Calculated properties

compound  symmetry  case  theory  remark  result
diamond cubic Si  Fd-3m, cubic  Mg(Si) defect, spin state with total moment 3 μB for defect charge +1 and 2 μB for defect charge 0  HISS + one-dimensional multiphonon theory with HSE06 coupling  the spin is unsure; such values missed their lab check badly, and real capture can be far faster  hole capture cross-section σp at 300 K via direct multiphonon emission, defect charge q = 0 before capture 8.7e-15 cm²
amorphous oxide with a metal composition of In:Ga:Zn = 3:1:2  -  In atom (neighbours O at 2.06, 2.10, 2.13 and 2.19 Å; nearest metal Ga at 2.78 Å; 1.98 Å from the defect) at an O vacancy (charge +1; the missing O was bonded to 1 In, 1 Ga and 2 Zn; nearest metals Ga at 1.8 Å, In at 2.0 Å, Zn at 2.6 Å, Zn at 2.8 Å and Zn at 2.9 Å)  DFT-r2SCAN  a learned potential made the glass; the structure isn't a minimum in HSE06; this form is never the stable one in HSE06  s-like net spin within the atom's PAW radius 0.027 electrons; p component of the local spin magnetization in the PAW sphere 0.041 electrons; d-projected spin population within the atomic PAW sphere 0.022 electrons
Al  Fm-3m, cubic  diffusion of Al-site Ge via Al vacancies, path: the lowest for long-range travel  DFT-PBEsol  this method missed its lab check  Em(ΔV/V0 = -1.5%, hydrostatic strain) 0.674 eV; Em(ΔV/V0 = +1.5%, hydrostatic strain) 0.623 eV; activation energy for migration in the most favorable orientation, (111) biaxial strain of -2% 0.667 eV; activation energy for migration in the most favorable orientation, (111) biaxial strain of +2% 0.589 eV; activation energy for migration in the most favorable orientation, uniaxially stressed along [100] to -1% strain 0.637 eV; activation energy for migration in the most favorable orientation, uniaxially stressed along [100] to +1% strain 0.611 eV
amorphous oxide with a metal composition of In:Ga:Zn = 4:1:1  -  In atom (bonded to 5 O; 3.57 Å from the defect) at interstitial H (charge -1; as H on metal; nearest metals In at 1.9 Å, Zn at 2.0 Å, In at 2.0 Å, Ga at 3.2 Å and In at 3.5 Å)  LAK on r2SCAN geometries  such values missed their lab check, which had only other elements; a learned potential made the glass; usually not the lowest form at this charge  C_Q(¹¹⁵In) -153 MHz
a-SiO2 with an OH site density of 4.1 sites/nm²  -  tricarbonyl(trimethylenemethane)ruthenium adsorbed on a full inhibitor layer of butanoic acid (bound by nPrCOOH + OH* → C4H7O2* + H2O; 3.4 per nm²), simulation cell cross-section 1.45 nm²  transition-state theory on ωB97M-V//r2SCAN+rVV10  not checked against measurements; one patch of a glass that a learned potential made; the slab has a lower form; with estimated vibrations  activation energy of non-dissociative desorption at 250 °C (Arrhenius) 0.64 eV; log10 of the first-order rate constant for molecular desorption in s⁻¹ at 150 °C 9.9; log10 of the first-order rate constant for molecular desorption in s⁻¹ at 250 °C 11.4; log10 of the first-order rate constant for molecular desorption in s⁻¹ at 350 °C 12.4
the gas-phase reaction Hf(CH3)2Cp2 + SiH(OSiH3)3 → Hf(Si(OSiH3)3)(CH3)2Cp + CpH  -  second reactant: a molecular model of a hydride; surface modeled: silica  ωB97M-V//ωB97X-D3(BJ)  not checked against measurements  ΔrH(298 K) 211.9 kJ mol⁻¹; Gibbs free energy of the products relative to the reactants at 100 °C and 1 bar 197.3 kJ mol⁻¹; Gibbs free energy of the products relative to the reactants at 200 °C and 1 bar 195.0 kJ mol⁻¹; Gibbs free energy of the products relative to the reactants at 300 °C and 1 bar 193.0 kJ mol⁻¹; Gibbs free energy of the products relative to the reactants at 400 °C and 1 bar 191.3 kJ mol⁻¹
amorphous Si3N4 with 4.3 NH2 and 4.3 NH per nm²  -  MoOF4 adsorbed on a full inhibitor layer of acetic acid (bound by AcOH + NH2* → C2H3O2* + NH3; 4.3 per nm²), 1.16 nm² cell  r2SCAN+rVV10  one patch of a glass that a learned potential made; the slab has a lower form  d_min(F_molecule–H_surface) 2.09 Å; nearest-neighbour distance from the molecule's Mo to inhibitor O 2.30 Å; z(Mo, precursor) − z(top heavy atom, undisturbed layer) 0.3 Å; Bader net charge of the adsorbate -0.10 e
wurtzite GaN with Ca on 8.33% of the cation sites and Hf on 8.33% of the cation sites  -  (0001) film at 0% biaxial strain, one quasi-random Ga40Ca4Hf4N48 cell  r2SCAN+rVV10  -  mean Bader charge on Ga atoms 1.65 e; mean Bader charge on Ca atoms 1.46 e; mean Bader charge on Hf atoms 2.35 e; mean Bader charge on N atoms -1.69 e
N(CH3)2 overlayer on CsCl-structured RuSi(110) with both Ru and Si exposed  -  cell cross-section 0.97 nm^2  optB88-vdW//rev-vdW-DF2  not checked against measurements; the surface itself rearranges  mean formation energy per adsorbate at 6.2 per nm², referenced to CH4(g), NH3(g) and H2(g) 1.96 eV
amorphous InGaZnO4 generated with a cooling rate of 270 K/ps  -  In atom (bonded to 5 O; 3.66 Å from the defect) at an O vacancy (charge 0; the missing O was bonded to 3 In and 1 Ga; nearest metals In at 1.5 Å, In at 2.1 Å, In at 2.4 Å, Ga at 2.8 Å and In at 3.7 Å)  HSE06 on r2SCAN geometries  such values missed their lab check, which had only other elements; a learned potential made the glass  C_Q(¹¹⁵In) 188 MHz
adsorbate-free α-Al2O3(0001)  -  ordered monolayer of the carboxylic acid C13H23F3O2 (R-COOH → RCOO* + H*, R = 12,12,12-trifluorododecyl, H* on a surface anion), 3.41 molecules/nm², 2 per cell  optB88-vdW on rev-vdW-DF2 geometries  this kind of calculation missed its lab check; such changes were mostly too negative  work function change upon coating (vacuum level shift, no band bending) 0.46 eV
gas-phase GeH2(OH)2 fragmenting into GeH(OH)2 and atomic hydrogen  -  -  B2GP-PLYP-D3(BJ)//ωB97X-D3(BJ)  not checked against measurements  BDE(0 K) 3.45 eV
gaseous Sn(tBu)(NMe2)3  -  name: (tert-butyl)tris(dimethylamido)tin  binary-encounter-Bethe (BEB) theory on Hartree-Fock orbitals with an ωB97M-V threshold  not checked against measurements  8 eV total electron ionisation (EI) cross-section 0.243 Å²; 10 eV total electron ionisation (EI) cross-section 1.19 Å²; 12 eV total electron ionisation (EI) cross-section 2.47 Å²; 15 eV total electron ionisation (EI) cross-section 5.39 Å²; 20 eV total electron ionisation (EI) cross-section 13.3 Å²; 30 eV total electron ionisation (EI) cross-section 25.5 Å²
bare cubic TaN(100), distorted  -  I atom (in H2ISi; bonded to Si, and to Ta of the surface) of reacted SiH2I2 (split into H2ISi (on Ta) and I (on Ta)), coverage 0.65 per nm²  PBEsol ΔSCF on r2SCAN+rVV10 geometries  its lab check passed, but had no case like this; the thin slab distorts; the surface is metastable, as it has a lower form; the slab is probably too thin, so it may be 0.4 eV off; other products may be lower  Fermi-referenced I 3d5/2 XPS binding energy calibrated to a single measured peak 620.30 eV
the Σ41 (540)[001] symmetric tilt grain boundary in bcc Mo  -  -  DFT-r2SCAN  this method missed its lab check  grain-boundary energy γGB 1.458 J/m^2; excess volume per unit area 0.13 Å
C  Fd-3m, cubic  W(C) defect  G0W0 from r2SCAN + r2SCAN relaxation energies  spin-orbit coupling matters here, and is left out; less sure for a partly filled d or f shell; an unsure finite-size correction; the host's gap may be too narrow; not converged with the cell's size; not checked against measurements  (+/2+) charge transition level above the VBM 0.59 eV